Formula, Symmetry, System, Functional, 4-atom average of the O net atomic charge (Bader) at 1.5 Å from the defect center [e], 4-atom average of the Si net atomic charge (Bader) at 3.1 Å from the defect center [e], 4-atom average of the O net atomic charge (Bader) at 3.5 Å from the defect center [e], 2-atom average of the O net atomic charge (Bader) at 3.6 Å from the defect center [e], Bader partial charge q on one oxygen atom lying 3.8 Å from the defect center [e]
alpha-quartz SiO2, P3221, "P on Si's site, charge +1", r2SCAN meta-GGA, -1.57, 3.23, -1.61, -1.62, -1.61